DFT results

r2SCAN ΔSCF predicts that an In atom (with a share of the trapped electrons; neighbours O at 2.07, 2.10 and 2.36 Å; nearest metal In at 2.93 Å; 1.79 Å from the defect) at an O vacancy holding one H (charge -1; as H on metal; the missing O was bonded to 2 In and 1 Zn; nearest metals In at 1.8 Å, In at 1.8 Å, Zn at 2.0 Å, Ga at 3.0 Å and Ga at 3.4 Å) in amorphous InGaZnO4 (cooled at 3 K/ps) (remark: not checked against measurements; a learned potential made the glass; metals trap two of the electrons, and in HSE06 such forms are almost never as stable as charge +1; without the cell's charged background, about 0.2 eV higher per unit of positive charge) has a core-level In 3d binding-energy shift (relative to its element's mean in the defect-free film) of -0.50 eV.